Computed values

According to r²SCAN+rVV10, a K-on-Hf substitution in 1T-HfS2 has a r_min(K–S), charge state q = +1 of 2.87 Å, an off-center displacement of K (charge state +1) of 2.33 Å, a r_min(K–S), charge state q = -1 of 2.84 Å, an off-center displacement of K (charge state -1) of 1.82 Å, a r_min(K–S), charge state q = -3 of 2.81 Å and an off-center displacement of K (charge state -3) of 0.05 Å.